compound, symmetry, case, method, remark, ¹³⁹La isotropic hyperfine coupling constant [MHz], anisotropic HF constant b of ¹³⁹La (defined by A∥ = a + 2b) [MHz]
hexagonal La2O3, P-3m1, "Co on La's site, charge -1, spin 3/2, about C3v symmetry, nucleus: La with 8 O at 2.35 to 3.24 Å, 5.32 Å from the atom with the most spin", hybrid DFT (HSE06), hardly checked against measurements for such a metal; the isotropic part lacks core polarization, 1.19, 0.35